Simulation summary

bare Cu(111), ordered monolayer of the thiol C11H25NS (R-SH → RS* + ½ H2, R = 11-aminoundecyl), 5.21 molecules per nm², 2 per cell; optB88-vdW on rev-vdW-DF2 geometries (remark: this kind of calculation missed its lab check; without the metal adatoms that real thiolates bind; such changes were mostly too negative; noisy by about 0.05 eV); work-function modification Δϕ due to the coating -1.00 eV
clean Ta(110), ordered monolayer of the phosphonic acid C4H11O3P (R-PO(OH)2 → RPO3H* + ½ H2, R = butyl), 5.21 molecules per nm², 2 per cell; BEEF-vdW on rev-vdW-DF2 geometries (remark: this kind of calculation missed its lab check; such changes were mostly too negative; a proton has passed between the heads, so the equation gives their average form); work-function modification Δϕ due to the coating -2.65 eV
(-111) face of bare monoclinic ZrO2, ordered monolayer of the amine C8H19N (R-NH2 → RNH2*, R = octyl), 4.51 molecules per nm², 2 per cell; r2SCAN+rVV10 on rev-vdW-DF2 geometries (remark: this kind of calculation missed its lab check; such changes were mostly too negative); ΔWF upon coating (vacuum-level offset, band bending not included) -2.48 eV
clean W(110), ordered monolayer of the amine C10H6F17N (R-NH2 → RNH2*, R = 1H,1H,2H,2H-perfluorodecyl), 2.83 molecules per nm², 1 per cell; optB88-vdW on rev-vdW-DF2 geometries (remark: this kind of calculation missed its lab check; such changes were mostly too negative; noisy by about 0.05 eV); work-function modification Δϕ due to the coating -1.37 eV
bare monoclinic WO3(001), ordered monolayer of the thiol C11H24S (R-SH → RS* + H*, R = undecyl, H* on a surface anion), 3.69 molecules per nm², 2 per cell; BEEF-vdW on rev-vdW-DF2 geometries (remark: this kind of calculation missed its lab check; such changes were mostly too negative; protons moved, so the layer isn't quite the equation's product); ΔWF upon coating (vacuum-level offset, band bending not included) -1.90 eV
bare TiN(100) surface, ordered monolayer of the phosphonic acid C2H7O3P (R-PO(OH)2 → RPO3H* + ½ H2, R = ethyl), 3.74 molecules per nm², 1 per cell; r2SCAN+rVV10 on rev-vdW-DF2 geometries (remark: this kind of calculation missed its lab check; such changes were mostly too negative); work-function modification Δϕ due to the coating 0.49 eV
clean Mo(110), ordered monolayer of the carboxylic acid C13H23F3O2 (R-COOH → RCOO* + ½ H2, R = 12,12,12-trifluorododecyl), 4.77 molecules per nm², 1 per cell; optB88-vdW on rev-vdW-DF2 geometries (remark: this kind of calculation missed its lab check; such changes were mostly too negative; noisy by about 0.05 eV; a carboxylate has bent over, and binds through its carbon too); work-function modification Δϕ due to the coating 0.61 eV
bare α-Al2O3(0001) slab, ordered monolayer of the phosphonic acid C12H24F3O3P (R-PO(OH)2 → RPO3H* + H*, R = 12,12,12-trifluorododecyl, H* on a surface anion), 3.41 molecules per nm², 2 per cell; rev-vdW-DF2 (remark: this kind of calculation missed its lab check; such changes were mostly too negative; protons moved, so the layer isn't quite the equation's product; includes a rearrangement of the surface); ΔWF upon coating (vacuum-level offset, band bending not included) 0.18 eV
clean Ru(0001), ordered monolayer of the thiol C12H23F3S (R-SH → RS* + ½ H2, R = 12,12,12-trifluorododecyl), 3.97 molecules per nm², 1 per cell; optB88-vdW on rev-vdW-DF2 geometries (remark: this kind of calculation missed its lab check; such changes were mostly too negative; noisy by about 0.05 eV); work-function modification Δϕ due to the coating -0.83 eV
α-cristobalite SiO2(101) (4.9 single silanols/nm²), ordered monolayer of the silanetriol C8H20O3Si (O-H* + R-Si(OH)3 → O-Si(OH)2R* + H2O, R = octyl), 4.9 molecules per nm², 2 per cell; r2SCAN+rVV10 on rev-vdW-DF2 geometries (remark: this kind of calculation missed its lab check; such changes were mostly too negative; the silanes aren't cross-linked); ΔWF upon coating (vacuum-level offset, band bending not included) -0.17 eV
bare Cu2O(111) surface, ordered monolayer of the sulfonic acid C12H26O3S (R-SO3H → RSO3* + H*, R = dodecyl, H* on a surface anion), 3.23 molecules per nm², 1 per cell; optB88-vdW on rev-vdW-DF2 geometries (remark: this kind of calculation missed its lab check; such changes were mostly too negative; a non-stoichiometric surface may be more stable; includes a rearrangement of the surface); ΔWF upon coating (vacuum-level offset, band bending not included) -0.98 eV
(-111) face of bare monoclinic HfO2, ordered monolayer of the amine C10H6F17N (R-NH2 → RNH2*, R = 1H,1H,2H,2H-perfluorodecyl), 2.29 molecules per nm², 1 per cell; rev-vdW-DF2 (remark: this kind of calculation missed its lab check; such changes were mostly too negative); ΔWF upon coating (vacuum-level offset, band bending not included) -0.65 eV
Si(111), with one H on each top Si atom, ordered monolayer of the alkene C10H20 (Si-H* + R-CH=CH2 → Si-CH2CH2R*, R = octyl), 3.91 molecules per nm², 2 per cell; optB88-vdW on rev-vdW-DF2 geometries (remark: this kind of calculation missed its lab check; such changes were mostly too negative); ΔWF upon coating (vacuum-level offset, band bending not included) -0.74 eV
bare anatase TiO2(101) slab, ordered monolayer of the carboxylic acid C5H10O2 (R-COOH → RCOO* + H*, R = butyl, H* on a surface anion), 5.17 molecules per nm², 2 per cell; optB88-vdW on rev-vdW-DF2 geometries (remark: this kind of calculation missed its lab check; such changes were mostly too negative; protons moved, so the layer isn't quite the equation's product); ΔWF upon coating (vacuum-level offset, band bending not included) -1.55 eV
clean Ag(111), ordered monolayer of the thiol C10H5F17S (R-SH → RS* + ½ H2, R = 1H,1H,2H,2H-perfluorodecyl), 2.78 molecules per nm², 1 per cell; optB88-vdW on rev-vdW-DF2 geometries (remark: this kind of calculation missed its lab check; without the metal adatoms that real thiolates bind; such changes were mostly too negative; noisy by about 0.05 eV); work-function modification Δϕ due to the coating 0.42 eV
bare wurtzite ZnO(10-10), ordered monolayer of the phosphonic acid C7H9O3P (R-PO(OH)2 → RPO3H* + H*, R = benzyl, H* on a surface anion), 2.39 molecules per nm², 2 per cell; r2SCAN+rVV10 on rev-vdW-DF2 geometries (remark: this kind of calculation missed its lab check; such changes were mostly too negative; protons moved, so the layer isn't quite the equation's product); ΔWF upon coating (vacuum-level offset, band bending not included) -0.56 eV
bare Ir(111), ordered monolayer of the thiol C8H18S (R-SH → RS* + ½ H2, R = octyl), 4.49 molecules per nm², 2 per cell; optB88-vdW on rev-vdW-DF2 geometries (remark: this kind of calculation missed its lab check; such changes were mostly too negative; noisy by about 0.05 eV); work-function modification Δϕ due to the coating -2.06 eV